Computed values

tetragonal Nb4O5 (P42/nmc), +1.2% biaxial strain parallel to (100) by MGGAC -> density of states within about 0.4 eV of the Fermi level 0.297 states/eV per atom
cubic niobium disulfide (NbS2) (Pa-3) by GFN1-xTB (tight binding) (remark: doubtful: this method may have relaxed the cell to another structure than the given one) -> density of states within about 0.4 eV of the Fermi level 2.244 states/eV per atom, energy relative to the R3m structure 2.98 meV/atom
orthorhombic AuBiSn (Fddd) by SG4 -> density of states within about 0.4 eV of the Fermi level 0.412 states/eV per atom
trigonal LaSi2SrZn2 (P-3m1) by r2SCAN -> density of states within about 0.4 eV of the Fermi level 0.352 states/eV per atom